With DFT (r2SCAN), we obtain for Ag4Au2Ga in P-1 an avg. Bader charge (Ag) of 0.08 e, an avg. Bader charge (Au) of -0.35 e and an avg. Bader charge (Ga) of 0.39 e. With DFT (r2SCAN), we obtain for orthorhombic Ca3Pt2Au in Cmmm, No. 65 a reflectance at 450 nm of 57 %, a reflectance at 550 nm of 70 %, a reflectance at 633 nm of 74 % and a reflectance at 650 nm of 74 %.